Calculated properties

crystal  case  theory  remark  Q − Q_self for the vacancy hop, with Ti as the self-diffusing atom (barrier difference less binding) [eV]
substitutional Pd on the Ti site in amorphous TiSi  average over sites  r2SCAN meta-GGA  not checked against measurements; a learned potential made the glass; some hops differ from the host atom's; other atoms move most in some hops; sites were chosen for an easy hop of the host's atom  -0.56